First-principles data

formula  system  method  remark  initial-state contribution to the defect-induced Ge 2p binding-energy shift of an atom 0.0 Å from the defect's center [eV]  mean initial-state Ge 2p core-level shift (CLS) in binding energy due to the defect for 3 atoms at 2.5 Å from its centre [eV]  initial-state contribution to the defect-induced O 1s binding-energy shift of an atom 3.5 Å from the defect's center [eV]  defect-induced chemical shift of the oxygen 1s binding energy (initial state, one atom, lower-valued of 2 environments at 3.6 Å from the defect centre) [eV]  defect-induced O 1s core-level binding energy shift (initial-state approximation, single atom at 3.6 Å from the defect centre, higher-valued of 2 groups there) [eV]  defect-induced chemical shift of the germanium 2p binding energy (initial state, one atom, lower-valued of 2 environments at 3.8 Å from the defect centre) [eV]
model 2 of the GeO<sub>2</sub>/Ge(001) interface  Ge dangling bond (backed by three Ge) (charge -1; 2.0 Å into the Ge from the interface; nearest its centre are Ge at 0.0 Å, Ge at 2.5 Å and Ge at 2.5 Å) in a stack  PBEsol on HSE06 geometries  atoms' shifts narrowly missed their lab check; one small model of the interface  -0.76  -0.40  -0.30  -0.27  -0.19  -0.30